DFT results

## beta-ZnMoO4(001) surface, 7.3 Å slab
hybrid DFT (HSE06) results
ionization potential: 8.58 eV

## BaAgAsTe3(110) surface in No. 11, 11.6 Å slab
hybrid DFT (HSE06) results
ionization potential: 4.52 eV

## PdF4, (100) film, about 12 Å thick, with Cl for the outermost F
vdW-DF3-opt2 results
ionization potential: 8.06 eV

## MgTe(010) surface in No. 59, 21.0 Å slab
DFT (r2SCAN) results
ionization potential: 5.99 eV

## HgZnTe2(010) surface in No. 33, 8.9 Å slab
DFT (r2SCAN) results
ionization potential: 5.44 eV

## MgF2(010) surface in No. 60, 5.6 Å slab
hybrid DFT (HSE06) results
ionization potential: 10.26 eV

## MgBe2P2(11-20) surface in No. 164, 7.3 Å slab
HSEsol results
ionization potential: 5.40 eV

## Cs2MgCl4(001) surface in No. 139, 8.4 Å slab
hybrid DFT (HSE06) results
ionization potential: 6.56 eV

## GaAl3AsSb3(11-20) surface in No. 156, 8.5 Å slab
hybrid DFT (HSE06) results
ionization potential: 5.46 eV

## Bi2S2Te in R-3m, sheet, 1 layer
r²SCAN+D3(BJ) results
ionization potential: 6.48 eV

## SnPo in F-43m, (110) surface, 7.6 Å film
mTASK results
ionization potential: 4.31 eV

## In3Ga2As4Sb(010) surface in No. 8, 4.2 Å slab
DFT-PBEsol results
ionization potential: 5.08 eV

## MgC2(110) surface in No. 136, 5.5 Å slab
DFT (r2SCAN) results
ionization potential: 6.56 eV

## Na2PtS2(010) surface in No. 71, 6.6 Å slab
mTASK results
ionization potential: 4.60 eV

## laurionite-type SrHOI(010) surface, 10.5 Å slab
vdW-DF-cx results
ionization potential: 4.99 eV

## ZnSnAsSb in Cc, (010) surface, 4.3 Å film
DFT-PBEsol results
ionization potential: 4.87 eV

## Rb2PdH4(100) surface in No. 139, 15.0 Å slab
SOGGA results
ionization potential: 4.50 eV

## RbNa2TaSe4 in I-42m, (100) surface, 7.5 Å film
DFT-PBEsol results
ionization potential: 5.82 eV

## Cd2ZnS2Te(100) surface in No. 44, 6.2 Å slab
r²SCAN+D4 results
remark: doubtful: the cells may differ in a second way, such as a distortion that only some of them made, so their differences needn't come from the stated change
ionization potential: 5.64 eV

## Pb7Se6Te in C2/m, (100) surface, 13.6 Å film
HISS results
ionization potential: 4.91 eV

## RbCrVCl6(11-20) surface in No. 149, 9.3 Å slab
DFT (r2SCAN) results
ionization potential: 5.37 eV

## K2IrO4(001) surface in No. 12, 17.4 Å slab
hybrid DFT (HSE06) results
ionization potential: 4.12 eV

## CaTiF6(100) surface in No. 12, 12.3 Å slab
DFT (r2SCAN) results
ionization potential: 9.69 eV

## CdGeN2, (010) film, about 14 Å thick (on the ordered crystal's own axes)
hybrid DFT (HSE06) results
ionization potential: 6.47 eV